DFT results

individual Al atom on the (111) surface of Cu
functional: r²SCAN+rVV10
distance to the nearest Cu atom (at the easiest hop's saddle): 2.34 Å
height above the clean surface's outermost atom (at the easiest hop's saddle): 1.86 Å
Bader charge (at the easiest hop's saddle): 0.86 e
magnitude of its Hirshfeld spin moment (at the easiest hop's saddle): 0.00 μB